First-principles data

TbRuCu (Imma) by DFT-r2SCAN -> V/N 16.9 A^3/atom
Pd<sub>3</sub>Se (001) surface (Cmcm) by DFT-r2SCAN -> γ<sub>surf</sub> 0.80 J/m2
Rh2O3(II)-type Fe2O3 (Pbcn), (210) surface by r2SCAN+U -> γ<sub>surf</sub> 1.27 J/m2; vs lab value: Fe2O3 (haematite, R-3c): mean surface energy 1.357 J/m² (surface free energy in vacuo)
ScHfN<sub>2</sub> (C2/m) by DFT-r2SCAN -> formation enthalpy -2.11 eV/atom